formula & symmetry & system & method & remark & result \\
\hline
ScTi2B4 & Immm & - & HSE06 & - & energy of formation -0.90 eV per atom \\
Na$_{3}$MoO$_{3}$F$_{3}$ & R3, No. 146 & - & r²SCAN0 & - & calculated smallest direct gap 6.782 eV \\
PdAg & Fd-3m, No. 227 & - & BEEF-vdW & doubtful & density of states within about 0.2 eV of the Fermi level 0.516 states/eV per atom \\
In$_{2}$Ga$_{2}$As$_{3}$P & C2, No. 5 & - & r2SCAN & - & energy of mixing from InGaP2 and InGaAs2 in the I-42d structure 3.081 meV/atom \\
ordered Y$_{2}$Se$_{0.5}$S$_{2.5}$ & Cm, No. 8 & - & PET-OMat-S (machine-learned potential) & - & volume 26.5 Å³ per atom \\
MgCd3O4 & P-43m & - & SCAN & - & calculated band gap 0.77 eV \\
TaNi & P2$_{1}$/m, No. 11 & - & PET-OMat-S (machine-learned potential) & - & shear modulus (Hill average) 63.63 GPa; Young's modulus (Hill average) 172.7 GPa; Poisson's ratio (Hill average) 0.357; longitudinal speed of sound in a polycrystal 4.543 km/s; transverse speed of sound in a polycrystal 2.143 km/s; elastic Debye temperature 295.4 K \\
LaZnSi & P63/mmc & - & HSE06 & without LO-TO splitting & top optical phonon 327 cm⁻¹ \\
WNi$_{6}$Zn & P4/mmm, No. 123 & (001) biaxial strain, ε = +2% & r2SCAN & - & volume 11.4 Å³ per atom \\
Ir$_{2}$ZnAl & P4/mmm, No. 123 & - & PBEsol & doubtful & mean Fermi velocity 9.691 10⁵ m/s \\
In5AlP5As & P3m1 & - & HSE06 & - & calculated smallest direct gap 1.290 eV \\
Hf2CrAuC & P4/mmm & at 4 GPa & SevenNet-0 (machine-learned potential) & - & lowest optical phonon at the zone centre (negative if imaginary) -65.78 cm⁻¹ \\
Zn$_{2}$PS$_{4}$ & I-42m, No. 121 & - & HSE06 & doubtful: it includes the strain energy of another functional's geometry & energy of formation -0.39 eV per atom \\
InGa2As3 & C2/m & - & r2SCAN & without LO-TO splitting & top optical phonon 266 cm⁻¹ \\
Cs$_{2}$SrZn$_{2}$Se$_{3}$S & Cm, No. 8 & - & GW (G₀W₀@r²SCAN) & - & calculated band gap 3.38 eV \\
HfTi$_{2}$O & Cmmm, No. 65 & - & MACE-MPA-0 (machine-learned potential) & without LO-TO splitting & top optical phonon 393 cm⁻¹ \\